Calculated properties

When GeSi2N4 in Pm is calculated with DFT-PBEsol, the lattice constant a is 7.740 Å, the lattice constant b is 2.966 Å and the lattice constant c is 7.768 Å.